{"formula": "clean Cu(111)", "case": "surface Cu atom (bonded to 9 Cu, and to C of the adsorbate; 0.2 Å above the adsorbate-free surface's top heavy atom; one of 2 alike) beside the adsorbed product of the step Mo(CO)6 → Mo(CO)5* + CO*, coverage 1.14 × 10¹⁴ cm⁻²", "xc": "RPBE ΔSCF on r²SCAN+rVV10 geometries", "remark": "its lab check passed, but had no case like this; the product may have lower forms", "BE(Cu 2p3/2) relative to the Fermi edge with single-line experimental calibration [eV]": 932.64, "Cu 2p3/2 BE shift from the substrate signal [eV]": -0.17}
{"formula": "decomposition of *CHC to *CH and *C over IrSi(011) with Si termination (axis convention b < a < c)", "xc": "harmonic transition-state theory on optB88-vdW//rev-vdW-DF2", "remark": "the same calculation in rev-vdW-DF2 missed its lab check on barriers; the barrier may be too low, as DFT didn't follow the whole path", "log10 of the forward rate coefficient in s⁻¹ at 200 °C": -11.4, "log10 of the forward rate coefficient in s⁻¹ at 300 °C": -7.0, "log10 of the forward rate coefficient in s⁻¹ at 400 °C": -4.0, "log₁₀(k_−1/s⁻¹), reverse step, per site with θ = 1 for each reacting adsorbate, T = 300 °C": 6.1}
{"formula": "monoclinic zirconium oxide", "sg": "P2_1/c, No. 14", "case": "oxygen vacancy defect neighboring a fluorine dopant on an oxygen site (VO–FO), charge -1, on the O site with 4 Zr at 2.15 to 2.27 Å and the O site with 3 Zr at 2.05 to 2.16 Å, atom: Zr with 5 O at 2.10 to 2.25 Å and 1 F at 2.23 Å, 2.0 Å from the defect", "xc": "DFT (r2SCAN)", "net Bader charge on Zr in the ground state [e]": 1.77, "shift in the QTAIM atomic charge of Zr from its value in the defect-free crystal [e]": -0.89}
{"formula": "non-crystalline SiO2 with 4.1 surface OH groups per square nanometer", "case": "reaction Ru(tmm)(CO)3 → Ru(tmm)(CO)2* + CO (Ru(tmm)(CO)3 = tricarbonyl(trimethylenemethane)ruthenium) at a full inhibitor layer of trimethoxy(phenyl)silane (bound by SiPh(OMe)3 + H* → SiC8H11O2* + CH4O; 2.1 per nm²), less one molecule per cell,, 1.45 nm² surface unit cell", "xc": "rev-vdW-DF2//r²SCAN+rVV10", "remark": "not checked against measurements; one patch of a glass that a learned potential made; the reference layer relaxed to a lower form; the slab has a lower form", "ΔE, separated reactants → adsorbed products [eV]": 0.73, "overall energy change of reaction from isolated reactants to isolated products [eV]": 0.84}
{"formula": "monoclinic (P21/c) HfO2 with La on 12.5% and Ge on 6.25% of cation sites and compensating vacancies on 3.12% of O sites", "case": "fully relaxed Hf26La4Ge2O62 supercell, one special quasi-random structure", "xc": "DFT-LDA", "remark": "not checked against measurements; the monoclinic phase is strongly distorted", "pseudocubic lattice parameter, shortest axis [Å]": 5.103, "intermediate edge length of the pseudocubic cell [Å]": 5.148, "length of the longest pseudocubic cell edge [Å]": 5.255}
{"formula": "Si-terminated TiSi(210) (lattice constants b < c < a) with adsorbed SiH3Cl", "xc": "optB88-vdW//rev-vdW-DF2", "remark": "the same calculation in rev-vdW-DF2 missed its lab check on binding energies", "ΔG of adsorption at 200 °C and a pressure of 10 Pa, harmonic adsorbate model [eV]": -0.08, "ΔG of adsorption at 300 °C and a pressure of 10 Pa, harmonic adsorbate model [eV]": 0.18, "ΔG of adsorption at 400 °C and a pressure of 10 Pa, harmonic adsorbate model [eV]": 0.44}
{"formula": "SiMe3Cl adsorbed on chlorinated rutile TiO2(110), with 2.6 terminal Cl and 2.6 bridging Cl per nm²", "case": "non-dissociative adsorption, θ = 0.87 nm⁻²", "xc": "r²SCAN+rVV10", "Bader net charge on the adsorbed molecule or its fragments [e]": 0.06, "shift in the local vacuum level above the surface upon adsorption [eV]": -0.85}
{"formula": "non-crystalline HfO2 with 6.7 surface OH groups per square nanometer", "case": "reaction [C11H19O2]* + HfCp(NMe2)3 → NMe2* + [C11H19O2]Hf(C5H5)(NMe2)2* (HfCp(NMe2)3 = (cyclopentadienyl)tris(dimethylamido)hafnium) at a full inhibitor layer of 2,2,6,6-tetramethyl-3,5-heptanedione (enol) (bound by Hthd + OH* → C11H19O2* + H2O; 1.7 per nm²), less one molecule per cell,, at a gas pressure of 10 Pa, in a 1.19 nm² simulation cell", "xc": "transition-state theory on ωB97M-V//r²SCAN+rVV10", "remark": "not checked against measurements; a product has no bond to the surface, and might desorb; from a constrained structure, not a true saddle; one patch of a glass that a learned potential made; with estimated vibrations", "log₁₀ of the net reaction rate per surface site (s⁻¹) at 150 °C, side reactions ignored": -21.2, "log₁₀ of the net reaction rate per surface site (s⁻¹) at 250 °C, side reactions ignored": -17.9, "log₁₀ of the net reaction rate per surface site (s⁻¹) at 350 °C, side reactions ignored": -15.7}
{"formula": "underdense amorphous InGaZnO4 of density 4.75 g/cm³", "case": "O atom (bonded to 1 In and 2 Zn at 1.85 to 2.08 Å), non-defective cell, melt-quench realization 2", "xc": "LAK on r²SCAN geometries", "remark": "such values missed their lab check; a learned potential made the glass", "¹⁷O C_Q [MHz]": 5.24}
{"formula": "aluminium (Al)", "sg": "Fm-3m, No. 225", "case": "decohesion at a (111) layer of interstitial hydrogen atoms, Γ_H = 1.61 nm⁻² (1 per 9 primitive 2D cells), cell charge q = 0, cleaved between atomic planes spaced by 2.30 Å", "xc": "PBEsol on rescaled r²SCAN geometries", "remark": "not checked against measurements", "change in work of separation per H solute atom vs. the undoped crystal, without surface relaxation [eV]": -0.41, "maximum traction under rigid separation (estimated at the r2SCAN peak-traction opening) [GPa]": 11.5, "relative shift of the maximum traction from the pure-crystal value, estimated at the opening of maximum traction in r2SCAN [%]": -6.5}
{"formula": "elemental silicon-I", "case": "substitutional gallium neighboring substitutional boron (GaSi–BSi), charge -1, spin 1/2, about C3v symmetry, nucleus: Si with 4 Si at 2.36 to 2.40 Å, 3.63 Å from the atom with the most spin, mean of 3 alike", "xc": "hybrid DFT (HSE06)", "remark": "probably depends on the cell's size; the isotropic part lacks core polarization", "²⁹Si a_iso [MHz]": -21.1, "axial component b of the ²⁹Si hyperfine tensor (A∥ = a + 2b) [MHz]": -6.41}
{"formula": "non-crystalline Al2O3 with 7.2 surface OH groups per square nanometer", "case": "reaction O-[C3H9Si]* + MoCp2H2 → O-MoH(C5H5)2* + [C3H9Si]H (MoCp2H2 = bis(cyclopentadienyl)dihydridomolybdenum) at a full inhibitor layer of (dimethylamino)trimethylsilane (bound by SiMe3(NMe2) + H* → SiC3H9* + C2H7N; 2.7 per nm²), 1.11 nm² surface unit cell", "xc": "optB88-vdW//r²SCAN+rVV10", "remark": "not checked against measurements; from a constrained structure, not a true saddle; one patch of a glass that a learned potential made; the slab has a lower form", "transition-state energy relative to the separated reactants [eV]": 2.60, "ΔE‡ (from the adsorbed state) [eV]": 3.46}
{"formula": "molybdenite (molybdenum(IV) sulfide)", "sg": "P6_3/mmc, No. 194", "case": "carbon dopant on a sulfur site (CS)", "xc": "hybrid DFT (HSE06)", "remark": "a further charge may be stable", "highest stable charge state [e]": 0.00, "lower end of the stable charge-state range [e]": -1}
{"formula": "gas-phase reaction PbEt2 → PbHEt + C2H4", "xc": "transition-state theory on CCSD(T)//PBE0-D3(BJ)", "remark": "not checked against measurements; the saddle lies below the separated products", "log10 of the high-pressure-limit rate constant in s⁻¹ at 200 °C": 1.9, "log10 of the high-pressure-limit rate constant in s⁻¹ at 300 °C": 3.9, "log10 of the high-pressure-limit rate constant in s⁻¹ at 400 °C": 5.3}
{"formula": "electron-attachment-induced cleavage of vapor-phase InBr3(C2H4) into neutral InBr2(C2H4) and the atomic bromine anion", "xc": "r²SCAN-D4//ωB97X-D3(BJ)", "remark": "not checked against measurements", "thermodynamic energy threshold E_thr at 0 K [eV]": -0.05}
{"formula": "CuAu-I ordered In0.5Ga0.5As", "sg": "P-4m2, No. 115", "case": "arsenic antisite on the indium site (AsIn), total magnetic moment 0 μB for q = +2 and 1 μB for q = +1", "xc": "HISS + one-dimensional multiphonon theory with HSE06 coupling", "remark": "such values missed their lab check badly, and real capture can be far faster", "direct NMP electron capture cross section, 300 K, charge state +2 [cm²]": 1.3e-13}
{"formula": "α-beryllia", "case": "beryllium vacancy defect (VBe), global-minimum configuration found for each charge state", "xc": "hybrid DFT (HSE06)", "remark": "not checked against measurements", "relaxation volume (charge state -2, electron reservoir at the VBM) [Å³]": 5.5, "relaxation volume in charge state -2 with the Fermi level at the conduction band minimum [Å³]": -10.5, "biaxial strain coefficient of the formation energy ((001) plane, tensile strain positive) in charge state -2, Fermi energy at the valence-band maximum [meV/%]": -250, "rate of change of formation energy with axial tensile strain, stress applied along [100] only, charge -2, electron chemical potential at the valence band maximum [meV/%]": -94}
{"formula": "AlMe2Cl on the (100) face of bare NiO", "case": "non-dissociative adsorption, θ = 0.73 nm⁻²", "xc": "RPBE-D3//r²SCAN+rVV10", "remark": "not checked against measurements; no Hubbard U", "E(adsorbate/surface) − E(surface) − ½E([AlMe2Cl]2) [eV]": -1.62}
{"formula": "the aqueous cleavage of the Ge-Si bond of Ge(SiH3)3-SiH3 (a cluster model of SiGe) by water", "case": "3 further explicit waters, in pure water, direct path with no adduct", "xc": "ωB97M-V/C-PCM//B3LYP-D4", "remark": "this method missed its lab check", "ΔG(separated reactants → reactant complex) at 25 °C [kJ mol⁻¹]": 28.3, "Gibbs energy at 25 °C of the activated complex (forming Ge···O, breaking Ge···Si, transfer of H) minus that of the isolated reactants [kJ mol⁻¹]": 224.1, "relative Gibbs energy of the post-reaction complex (25 °C, separated reactants as zero) [kJ mol⁻¹]": 48.9}
{"formula": "a-SiCN:H with 39 at.% H (modeled as Si36N22C28H54)", "case": "reaction Si-N + NH3 → Si-NH2 + H-N of one molecule with one Si-N bond, at one 1.77 Å bond picked for a low transition state, with the attacked Si bonded to 3 N and 1 C, and the leaving N to 3 Si at angles of 118° and 122° to the bond, at the transition state", "xc": "r²SCAN+rVV10", "remark": "the glass is a bond-switching model", "partial charge of the attacked silicon from Bader analysis [e]": 2.99, "net Bader charge on the departing N [e]": -2.20, "Bader charge on the N atom of the molecule [e]": -1.46, "transferred-H Bader charge [e]": 0.49}
{"formula": "reaction Mo(EtCp)2* + O* → Mo(EtCp)* + cyclo[C(CH2CH3)(O)CHCHCHCH]* on Mo(110)", "xc": "harmonic transition-state theory on r²SCAN+rVV10//rev-vdW-DF2", "remark": "the same calculation in rev-vdW-DF2 missed its lab check on barriers; the saddle is only one stage's, and another may be higher; a lower path, on which other bonds change too, may exist; DFT didn't follow the whole path", "log10 of the forward rate constant in s⁻¹ at 200 °C, per site at unit coverages": -20.8, "log10 of the forward rate constant in s⁻¹ at 300 °C, per site at unit coverages": -15.0, "log10 of the forward rate constant in s⁻¹ at 400 °C, per site at unit coverages": -10.9, "log₁₀(k_−1/s⁻¹), reverse step, per site with θ = 1 for each reacting adsorbate, T = 300 °C": 0.0}
{"formula": "a-Si3N4 surface bearing 4.3 NH2 groups and 4.3 NH groups per nm²", "case": "tetrakis(ethylmethylamido)hafnium adsorbed on a full inhibitor layer of acetylacetone (enol) (bound by Hacac + NH2* → C5H7O2* + NH3; 3.4 per nm²), 1.16 nm² surface unit cell", "xc": "transition-state theory on ωB97M-V//r²SCAN+rVV10", "remark": "not checked against measurements; one patch of a glass that a learned potential made; the slab has a lower form; with estimated vibrations", "log10 of the molecular desorption rate constant in s⁻¹ at 150 °C": 10.9, "log10 of the molecular desorption rate constant in s⁻¹ at 250 °C": 13.0}
{"formula": "Mo2CoB2", "sg": "Immm, No. 71", "case": "(011) single crystal, transport along [100], fully diffuse surface scattering (p = 0)", "xc": "r²SCAN + a Boltzmann size-effect model", "remark": "not checked against measurements; its bulk resistivity comes from a calculation that missed its lab check", "square-wire resistivity at 295 K and 5 nm linewidth [micro-ohm cm]": 40.4, "square-wire resistivity at 295 K and 10 nm linewidth [micro-ohm cm]": 30.2, "square-wire resistivity at 295 K and 20 nm linewidth [micro-ohm cm]": 25.1}
{"formula": "gaseous Ga(NEt2)2", "case": "name: bis(diethylamido)gallium", "xc": "ωB97M-V//ωB97X-D3(BJ)", "Ga-centred 4s character of the orbital holding the additional electron in the structurally relaxed anion [%]": 31, "N-centred 2p character of the orbital holding the additional electron in the structurally relaxed anion [%]": 29, "Ga-centred 4p character of the orbital holding the additional electron in the structurally relaxed anion [%]": 24, "C-centred 2p character of the orbital holding the additional electron in the structurally relaxed anion [%]": 5, "H-centred 1s character of the orbital holding the additional electron in the structurally relaxed anion [%]": 4, "root-mean-square radius of the excess electron's orbital at the optimized anion geometry [Å]": 2.2}